{"compound": "Si2ON2", "space_group": "Cmc21", "system": "B on N's site", "method": "r2SCAN with HSE06 band edges", "remark": "a charge may not be stable; an unsure finite-size correction; the carriers may be the host's own; the host's gap may be too narrow", "transition level (+4/+3) above E_v [eV]": 0.28, "transition level (+4/+3) below E_c [eV]": 6.33}
{"compound": "wurtzite CdSe", "space_group": "P63mc", "system": "W on Cd's site", "method": "HSE06", "remark": "spin-orbit coupling matters here, and is left out; less sure for a partly filled d or f shell", "double donor level (+2/+1) above E_v [eV]": 1.30, "double donor level (+2/+1) below E_c [eV]": 0.29}
{"compound": "monoclinic gallia", "system": "Cr at the Ga position (Cr_Ga), on the Ga site with 4 O neighbours at a mean 1.84 Å, net spin 0 μB at charge +3 and 1 μB at charge +2", "method": "DD-r2SCAN", "triple donor level (+3/+2) above E_v [eV]": 0.69, "triple donor level (+3/+2) below E_c [eV]": 4.85}
{"compound": "2H-aluminum nitride", "system": "As at the Al position (As_Al)", "method": "HSE06", "remark": "the host's gap may be too narrow", "transition level (+2/0) above E_v [eV]": 3.26, "transition level (+2/0) below E_c [eV]": 2.33, "transition level (0/-2) above E_v [eV]": 4.55, "transition level (0/-2) below E_c [eV]": 1.04}
{"compound": "monoclinic HfO2", "space_group": "P21/c", "system": "Zr on Hf's site next to a vacancy of O, on the O site with 4 Hf neighbours at a mean 2.20 Å, net spin 1 μB at charge -1 and 0 μB at charge -2", "method": "HSE06", "remark": "the spin is unsure", "double acceptor level (-1/-2) above E_v [eV]": 5.60, "double acceptor level (-1/-2) below E_c [eV]": 0.12}
{"compound": "α-germanium monotelluride", "system": "interstitial Si (Si_i)", "method": "r2SCAN+rVV10 with HSE06 band edges", "remark": "a lower state may be missing; spin-orbit coupling matters here, and is left out; a charge may not be stable; the guest may have taken a host atom's site; this method missed its lab check", "double donor level (+2/+1) above E_v [eV]": 0.24, "double donor level (+2/+1) below E_c [eV]": 0.48}
{"compound": "substitutional defect C_S in an unsupported 1T-ZrS2 sheet one monolayer thick", "method": "dielectric-dependent range-separated hybrid r2SCAN", "remark": "the same atoms are lower as another defect; one charge is never the lowest in HSE06 (negative U); a charge is only barely stable; such values missed their lab check", "donor level (+1/0) above E_v [eV]": 1.29, "donor level (+1/0) below E_c [eV]": 1.57, "vacuum-referenced (+1/0) charge transition level [eV]": -6.22}
{"compound": "substitutional defect Re_Hf in an unsupported 1T-HfS2 sheet one monolayer thick", "method": "HSE06", "remark": "a charge is only barely stable; such values missed their lab check", "donor level (+1/0) above E_v [eV]": 0.04, "donor level (+1/0) below E_c [eV]": 2.14, "vacuum-referenced (+1/0) charge transition level [eV]": -7.02}
{"compound": "cubic boron arsenide", "system": "B vacancy (V_B), net spin 1 μB at charge -2 and 0 μB at charge -3", "method": "r2SCAN", "remark": "this method missed its lab check", "triple acceptor level (-2/-3) above E_v [eV]": 1.31, "triple acceptor level (-2/-3) below E_c [eV]": 0.07}
{"compound": "Bi_W in free-standing monolayer 2H-WSe2", "method": "dielectric-dependent range-separated hybrid r2SCAN", "remark": "such values missed their lab check", "double acceptor level (-1/-2) above E_v [eV]": 2.35, "double acceptor level (-1/-2) below E_c [eV]": 0.23, "vacuum-referenced (-1/-2) charge transition level [eV]": -3.42}
{"compound": "2H-molybdenum ditelluride", "space_group": "#194", "system": "B at the Te position (B_Te)", "method": "DD-RSH-CAM", "acceptor level (0/-1) above E_v [eV]": 0.36, "acceptor level (0/-1) below E_c [eV]": 0.78}
{"compound": "IGZO (InGaZnO4)", "space_group": "#10", "system": "Al at the Ga position adjacent to an O vacancy (Al_Ga–V_O), with its cations ordered, on the O site with 1 Ga + 3 In neighbours at a mean 2.15 Å, net spin 0 μB at charge +2 and 1 μB at charge +1", "method": "HISS", "remark": "one charge is never the lowest (negative U); the pair isn't bound at some charges; this method missed its lab check", "double donor level (+2/+1) above E_v [eV]": 3.61, "double donor level (+2/+1) below E_c [eV]": 0.44}
{"compound": "Y adsorbed on free-standing single-layer InSe", "method": "rev-vdW-DF2", "remark": "such values missed their lab check", "double donor level (+2/+1) above E_v [eV]": -0.33, "double donor level (+2/+1) below E_c [eV]": 1.79, "vacuum-referenced (+2/+1) charge transition level [eV]": -6.49}
{"compound": "zinc-blende Ge0.5Si0.5", "system": "Rh at the Si position (Rh_Si)", "method": "DD-RSH-CAM", "remark": "less sure for a partly filled d or f shell", "donor level (+1/0) above E_v [eV]": 0.38, "donor level (+1/0) below E_c [eV]": 0.63, "acceptor level (0/-1) above E_v [eV]": 0.75, "acceptor level (0/-1) below E_c [eV]": 0.26}
{"compound": "beta-silicon nitride", "system": "Se at the N position (Se_N), in its lowest form at each charge", "method": "DD-r2SCAN", "remark": "a doubtful state; its two charges lie on unlike sites or axes; not checked against measurements", "transition level (-1/-3) above E_v [eV]": 5.20, "∂(ε(-1/-3) − E_VBM)/∂P [meV/GPa]": -28, "linear pressure coefficient of E_CBM − ε(-1/-3) [meV/GPa]": 42}
{"compound": "Mo monovacancy in a freestanding 2H-phase MoSe2 monolayer", "method": "HSE06", "remark": "such values missed their lab check", "donor level (+1/0) above E_v [eV]": 0.19, "donor level (+1/0) below E_c [eV]": 1.79, "vacuum-referenced (+1/0) charge transition level [eV]": -5.54, "acceptor level (0/-1) above E_v [eV]": 1.00, "acceptor level (0/-1) below E_c [eV]": 0.98, "vacuum-referenced (0/-1) charge transition level [eV]": -4.73}